* 4-atom Mn cluster on the bare, p(2×2)-reconstructed Si(100) surface with buckled dimers, lowest total energy among the structures sampled, no cluster-surface reaction: rev-vdW-DF2 (remark: the same calculation in r2SCAN+rVV10 missed its lab check; an atom lies within the surface; may include a change of the surface itself; the intact adatom is only metastable; its magnetic state differs between methods; the flat form isn't level) dissociation energy for loss of one atom as an isolated adatom 0.67 eV